Computed values

crystal & symmetry & functional & energy of formation [eV/atom] \\
\hline
BaSn(AsO₄)₂ & #147 & r2SCAN & -1.91 \\